Computed values

r²SCAN molecular dynamics gives one impact of a neutral 50 eV Ar atom on β-Si3N4(0001) surface with 6.0 OH/nm² and 6.0 NH/nm² (incident along the normal, on a line that passes 1.51 Å from H 1.1 Å above the top and 0.44 Å from H 0.5 Å above the top, slab at 0 K) (remark: one trajectory, not a mean) a kinetic energy of the atoms that stay (at the run's end, after 326 fs) of 6.23 eV, a gain in potential energy (at the run's end, after 326 fs) of 12.55 eV and an energy carried off by the damping that stands for the surrounding solid (at the run's end, after 326 fs) of 25.62 eV. r²SCAN molecular dynamics predicts that one impact of a neutral 75 eV Ar atom on clean W(110) surface (incident along the normal, aimed at a point 0.1 Å from the middle of the widest gap between the top atoms, trajectory axis 1.57 Å from a surface-top W and 1.73 Å from another surface-top W, slab temperature 0 K) (remark: one trajectory, not a mean) has a kinetic energy of the atoms that stay (at the run's end, after 705 fs) of 15.57 eV, a gain in potential energy (at the run's end, after 705 fs) of 22.36 eV and an energy carried off by the damping that stands for the surrounding solid (at the run's end, after 705 fs) of 33.24 eV.